First-principles data

AgAl3 in No. 139, cell parameters taken from CuAl3 by DFT-PBEsol -> electronic DOS in a window of about ±0.2 eV centered on the Fermi energy 0.320 states/eV per atom, mean Fermi speed 12.90 10⁵ m/s